First-principles data

[OFR2] W-Pt-Ag compound WPt₃Ag₂ in P4/mmm: DOS near EF (about ±0.4 eV) = 0.612 states/eV per atom
[r²SCAN] niobium silicide (Nb₃Si₂) in P4/mbm, Cd-on-Si substitution, 1 in 12: DOS near EF (about ±0.4 eV) = 0.502 states/eV per atom
[HSE] W-Mo-Pt compound W₂Mo₇Pt₃ in Pm, Ti-on-Mo substitution (site 3 of 4), 1 in 14: DOS near EF (about ±0.4 eV) = 0.638 states/eV per atom
[MS-B86bl] scandium tantalum carbide (Sc₂TaC₂) in C2/c: DOS near EF (about ±0.4 eV) = 0.388 states/eV per atom
[PBEsol+SOC] Au4In7Bi in P-43m, Zn substituting for In (site 1 of 3), 1 in 14: DOS near EF (about ±0.4 eV) = 0.340 states/eV per atom
[HSE] Au9Ag2Sn in P4/mmm, neutral C interstitial, 24-atom cell: DOS near EF (about ±0.4 eV) = 0.259 states/eV per atom
[r2SCAN+SOC] copper germanium telluride in Cm, Nb-on-Ge substitution, 1 in 5: DOS near EF (about ±0.4 eV) = 0.267 states/eV per atom
[HSE] strontium lanthanum oxide (SrLaO) in P1̄, neutral missing Sr atom (12-fold site), 36-atom cell: DOS near EF (about ±0.4 eV) = 0.711 states/eV per atom
[r2SCAN+D3(BJ)] tantalum tungsten vanadium sulfide (Ta₂WVS₈) in Pmm2, P-on-S substitution (next to 1 Ta and 2 V), 1 in 16: DOS near EF (about ±0.4 eV) = 0.344 states/eV per atom, spin polarization near EF = 12.54 %, total spin magnetic moment of the cell = 2.991 Bohr magnetons, largest single-site spin moment (m_max) = 1.137 Bohr magnetons
[r²SCAN] Hf2ZrInC in P4/mmm: DOS near EF (about ±0.4 eV) = 0.506 states/eV per atom
[r²SCAN] Ta-W-Mo compound Ta₃WMo₈ in P1: DOS near EF (about ±0.4 eV) = 0.461 states/eV per atom
[r²SCAN] Sc-Pt-Zn compound Sc₃Pt₂Zn₉ in C2/m, neutral missing Pt atom, 28-atom cell: DOS near EF (about ±0.4 eV) = 0.505 states/eV per atom
[r²SCAN] V4Au2CN in P-3m1, O substituting for C, 1 in 4: DOS near EF (about ±0.4 eV) = 0.663 states/eV per atom
[r²SCAN] Sr-Ir-Zn compound SrIr₅Zn₇ in C2, neutral Ir-on-Zn antisite (next to 4 Ir and 6 Zn), 26-atom cell: DOS near EF (about ±0.4 eV) = 0.680 states/eV per atom
[r²SCAN] barium fluoride (Ba₂F₅) in Ibam: DOS near EF (about ±0.4 eV) = 0.997 states/eV per atom
[optB86b-vdW] HfB12 in Fm-3m, C substituting for B, 8.33% C: DOS near EF (about ±0.4 eV) = 0.118 states/eV per atom
[r²SCAN] ordered Sn₂SbTe₂.₅Se₁.₅ in P1: DOS near EF (about ±0.4 eV) = 0.332 states/eV per atom, mixing energy relative to Sn₂SbSe₄ and Sn₂SbTe₄ in the Fdd2 structure = 12.13 meV/atom
[HSE] Au3Ag2Zn2 in C2/m: DOS near EF (about ±0.4 eV) = 0.213 states/eV per atom
[HSE06+D3(BJ)] molybdenum vanadium rhenium sulfide (Mo₂VReS₈) in Cm: DOS near EF (about ±0.4 eV) = 0.252 states/eV per atom
[HSE] cadmium palladium oxide (CdPd₃O₄) in Pm3̄n, neutral native Cd interstitial, 32-atom cell: DOS near EF (about ±0.4 eV) = 0.033 states/eV per atom
[r²SCAN] Na2NiH4 in I4/mmm: DOS near EF (about ±0.4 eV) = 0.149 states/eV per atom
[LDA] Ti-In compound Ti₅In₁₁ in P4mm, Ge-on-In substitution (site 6 of 7), 1 in 22: DOS near EF (about ±0.4 eV) = 0.607 states/eV per atom
[GGA-PBEsol] potassium niobium ruthenium oxide (K₂NbRuO₆) in Fm3̄m, S-on-O substitution, 1 in 24: DOS near EF (about ±0.4 eV) = 0.470 states/eV per atom
[WC] Zr3Pt4Si4 in C2/m: DOS near EF (about ±0.4 eV) = 0.349 states/eV per atom
[GGA-PBEsol] Hf2Si in I4/mcm, Ni substituting for Hf, 25% Ni: DOS near EF (about ±0.4 eV) = 0.683 states/eV per atom
[mBEEF] Sc-Au-In compound Sc₂Au₃In in P3̄m1: DOS near EF (about ±0.4 eV) = 0.466 states/eV per atom
[HSE] La-Rh-Ag-In compound La₃RhAg₂In₃ in P31m: DOS near EF (about ±0.4 eV) = 0.738 states/eV per atom
[r2SCAN+rVV10] CaCo6Sb4 in P-6m2: DOS near EF (about ±0.4 eV) = 0.542 states/eV per atom, spin polarization near EF = -26.81 %, largest single-site spin moment (m_max) = 1.353 Bohr magnetons
[GGA-PBEsol] ordered Hf₀.₅Ti₀.₅NbO₄ in Pm, F-on-O substitution (site 1 of 8), 1 in 16: DOS near EF (about ±0.4 eV) = 0.316 states/eV per atom
[r²SCAN] Nb-Ni compound Nb₃Ni in Pm3̄n, Pt-on-Ni substitution, 1 in 8: DOS near EF (about ±0.4 eV) = 1.078 states/eV per atom
[HSE12s] Mg-Au-Zn compound Mg₃Au₂Zn₄ in C2/m, Hg-on-Zn substitution (next to 2 Au, 6 Mg and 2 Zn), 1 in 16: DOS near EF (about ±0.4 eV) = 0.276 states/eV per atom
[optPBE-vdW] Au-Al compound Au₇Al₃ in P6₃mc, Cd-on-Al substitution, 1 in 12: DOS near EF (about ±0.4 eV) = 0.285 states/eV per atom